When a Zr atom (bonded to 8 O at 2.10 to 2.53 Å; bonded to the added O; 2.9 Å into the monoclinic ZrO2(010) from the electrode's outer plane) at interstitial O (2.5 Å into the monoclinic ZrO2(010) from the electrode's outer plane) in a stack of monoclinic ZrO2(010) between TiN(001) electrodes with 5.5 more O per nm² is calculated with LAK ΔSCF on r²SCAN geometries (remark: atoms' shifts narrowly missed their lab check; one small model of the interface; includes a wider rearrangement of the stack; atoms move off their sites; a final state screened by an electron from the metal, up to 1 eV under the poorly screened one; the oxide's binding energies are probably too high), the Zr 3d BE shift vs. ZrF4(g) (solid from EF, gas from E_vac) is -8.65 eV.

We ran r²SCAN ΔSCF on a Zr atom (bonded to 6 O at 2.08 to 2.40 Å and 1 N at 2.10 Å; bonded to the added N; 2.7 Å into the orthorhombic Hf0.5Zr0.5O2 from the electrode's outer plane that the polarization points away from) at N on O's site (1.3 Å outside the electrode's outer plane that the polarization points away from) in a stack of orthorhombic Hf0.5Zr0.5O2 between TiN(111) electrodes with 5.6 more O per nm² (remark: atoms' shifts narrowly missed their lab check; one small model of the interface; the oxide has a head-to-head domain wall; a final state screened by an electron from the metal, up to 1 eV under the poorly screened one; the oxide's binding energies are probably too high) and found that its Zr 3d BE shift vs. ZrF4(g) (solid from EF, gas from E_vac) is -9.26 eV.